First-principles data

crystal; symmetry; system; functional; remark; formation energy [eV atom⁻¹]
ordered Ba0.5Sr0.25Ca0.25S; #2; -; PET-OMat-S+D3(BJ) (machine-learned potential); -; -2.21
Ga5AlAs2Sb4; #5; -; r²SCAN; -; -0.30
Sc6RuTe2; P-62m; -; OFR2; -; -0.76
ordered CdS0.25Se0.5Te0.25; #121; -; LAK; doubtful: it includes the strain energy of another functional's geometry; -0.78
Mg7S5Se2; #166; -; r²SCAN; -; -1.61
TaNb2WS8; Imm2; -; rev-vdW-DF2; -; -1.14
CsPF4; #5; -; HSE06; -; -2.62
TiV5C4; P4/m; -; BLYP; doubtful: it includes the strain energy of another functional's geometry; -0.38
NbCr3Al2C2; #156; -; r2SCAN+rVV10; -; -0.18
Al8Sb7As; Fmm2; -; PBEsol+D3; doubtful: it includes the strain energy of another functional's geometry; -0.14
C6H8Br2N2Ni; #13; -; rVV10; -; -0.25
SrPtS2O; #63; -; r²SCAN; -; -1.18
Y2IrNi3; #166; -; LDA; doubtful: it includes the strain energy of another functional's geometry; -0.57
Lu4SbSe3; #139; -; HSE06; -; -1.60
NiZn2Al; #194; -; GGA-PBEsol; -; -0.27
TiRhCu4; #216; -; GGA-PBEsol; -; -0.17
KTiCl3; #194; -; SCAN; doubtful: it includes the strain energy of another functional's geometry; -1.94
NaBrF2; #166; -; SOGGA; -; -1.73
ordered Ga0.875Al0.125Te0.125Se0.875; #156; -; PBEsol+D3(BJ); doubtful: it includes the strain energy of another functional's geometry; -0.47
LiMnPO; #51; -; GGA-PBEsol; -; -1.17
NTe; Cmcm; started as P21/c; RPA@r2SCAN; -; 1.00
ordered Mg0.25Cd0.25Hg0.5Te; #156; -; r²SCAN; -; -0.49
C2HCl5; #14; -; PET-OMAD-S+D3(BJ) (machine-learned potential); -; -0.30
ordered Ti1.5Zr0.5BiP; #156; -; r²SCAN; -; -0.92